Calculated properties

Crystal & Case & lab value & Theory & E$_{surf}$ [J/m2] \\
\hline
palladium (110) surface & t$_{film}$ = 12.5 Å & Pd (fcc, Fm-3m): mean surface energy 2.1 J/m² & DFT-PBE & 1.60 \\